DFT results

Ti3AuO [Cmcm] / r²SCAN / imaginary part of the interband dielectric function at 0.5 eV 70 / imaginary part of the interband dielectric function at 0.75 eV 49 / imaginary part of the interband dielectric function at 1 eV 37 / imaginary part of the interband dielectric function at 1.25 eV 31 / imaginary part of the interband dielectric function at 1.5 eV 31 / imaginary part of the interband dielectric function at 2 eV 25
CaAgGa [C2/m] / r²SCAN / imaginary part of the interband dielectric function at 3 eV 7.3 / imaginary part of the interband dielectric function at 5 eV 4.7
CaIr5P2 [Immm] / r²SCAN / imaginary part of the interband dielectric function at 0.5 eV 53 / imaginary part of the interband dielectric function at 0.75 eV 23 / imaginary part of the interband dielectric function at 1 eV 20 / imaginary part of the interband dielectric function at 1.25 eV 28 / imaginary part of the interband dielectric function at 1.5 eV 24 / imaginary part of the interband dielectric function at 2 eV 27
CZTSe [I-42m] / r²SCAN / imaginary part of the interband dielectric function at 3 eV 3.3 / imaginary part of the interband dielectric function at 5 eV 6.9
HgAgGd2 [Fm-3m] / r²SCAN / imaginary part of the interband dielectric function at 3 eV 7.9 / imaginary part of the interband dielectric function at 5 eV 5.1
Sn5Pt5Zr4Sc [R3m] / r²SCAN / imaginary part of the interband dielectric function at 3 eV 26 / imaginary part of the interband dielectric function at 5 eV 9.0
AgPt14Sb [Cmmm] / r²SCAN / imaginary part of the interband dielectric function at 3 eV 11 / imaginary part of the interband dielectric function at 5 eV 6.1
Zr4RuPd [Cmmm] / r²SCAN / imaginary part of the interband dielectric function at 0.5 eV 82 / imaginary part of the interband dielectric function at 0.75 eV 60 / imaginary part of the interband dielectric function at 1 eV 35 / imaginary part of the interband dielectric function at 1.25 eV 29 / imaginary part of the interband dielectric function at 1.5 eV 32 / imaginary part of the interband dielectric function at 2 eV 27
Ir2NiY2 [C2/c] / r²SCAN / imaginary part of the interband dielectric function at 0.5 eV 65 / imaginary part of the interband dielectric function at 0.75 eV 51 / imaginary part of the interband dielectric function at 1 eV 37 / imaginary part of the interband dielectric function at 1.25 eV 34 / imaginary part of the interband dielectric function at 1.5 eV 30 / imaginary part of the interband dielectric function at 2 eV 19
Pd2Mg3Sr [P6/mmm] / r²SCAN / imaginary part of the interband dielectric function at 3 eV 5.5 / imaginary part of the interband dielectric function at 5 eV 2.7
GaMg2Ca5 [Pbam] / r²SCAN / imaginary part of the interband dielectric function at 3 eV 3.5 / imaginary part of the interband dielectric function at 5 eV 2.9
AuPd2W [R-3m] / r²SCAN / imaginary part of the interband dielectric function at 0.5 eV 70 / imaginary part of the interband dielectric function at 0.75 eV 50 / imaginary part of the interband dielectric function at 1 eV 39 / imaginary part of the interband dielectric function at 1.25 eV 32 / imaginary part of the interband dielectric function at 1.5 eV 26 / imaginary part of the interband dielectric function at 2 eV 20
AlTi3B4 [Pmmm] / r²SCAN / imaginary part of the interband dielectric function at 3 eV 18 / imaginary part of the interband dielectric function at 5 eV 8.9
orthorhombic CuS [Cmcm] / r²SCAN / imaginary part of the interband dielectric function at 0.5 eV 12 / imaginary part of the interband dielectric function at 0.75 eV 3.3 / imaginary part of the interband dielectric function at 1 eV 3.7 / imaginary part of the interband dielectric function at 1.25 eV 3.1 / imaginary part of the interband dielectric function at 1.5 eV 2.9 / imaginary part of the interband dielectric function at 2 eV 1.5
Zn3SrBa2 [P4/mmm] / r²SCAN / imaginary part of the interband dielectric function at 0.5 eV 46 / imaginary part of the interband dielectric function at 0.75 eV 38 / imaginary part of the interband dielectric function at 1 eV 28 / imaginary part of the interband dielectric function at 1.25 eV 17 / imaginary part of the interband dielectric function at 1.5 eV 10 / imaginary part of the interband dielectric function at 2 eV 11
LaYPd4Si4 [P4/mmm] / r²SCAN / imaginary part of the interband dielectric function at 3 eV 8.0 / imaginary part of the interband dielectric function at 5 eV 7.7